crystal	symmetry	functional	result	expt.
ordered BiTe0.5Se0.5	P3m1	GFN1-xTB (tight binding)	elastic constant C44 23.93 GPa	-
ilmenite-type LN	R-3	PBE	elastic constant C44 16.33 GPa; Poisson's ratio (Hill average) 0.318; longitudinal speed of sound in a polycrystal 5.454 km/s; transverse speed of sound in a polycrystal 2.817 km/s; elastic Debye temperature 416.6 K	LiNbO3 (R3c): longitudinal speed of sound 7.4 km/s, transverse speed of sound 3.57 km/s, Debye temperature 503 K (diffraction, niobium-rich crystal, X-ray Debye-Waller factor); LiNbO3 (trigonal, R3c): Poisson's ratio 0.258 (single crystal, 293 K, Hill average of single-crystal constants, adiabatic, resonance)
ordered Mg0.2Cd0.6Zn0.2Te	R3m	SevenNet-0 (machine-learned potential)	elastic constant C44 9.78 GPa; Poisson's ratio (Hill average) 0.360; longitudinal speed of sound in a polycrystal 3.150 km/s; transverse speed of sound in a polycrystal 1.474 km/s; elastic Debye temperature 151.6 K	-
Cr3MnGaAl	P4mm	PET-OMat-S (machine-learned potential)	elastic constant C44 102.7 GPa; Poisson's ratio (Hill average) 0.235; longitudinal speed of sound in a polycrystal 6.413 km/s; transverse speed of sound in a polycrystal 3.772 km/s; elastic Debye temperature 538.4 K	-